Task: estimate the r²SCAN result for Ta2Nb2Tc (I4/mmm).
Answer: Fermi-level DOS including spin-orbit effects 0.73 per eV per atom

Q: What does r²SCAN give for La4CoBi (C2/m)?
A: The Fermi-level DOS including spin-orbit effects is 0.94 per eV per atom.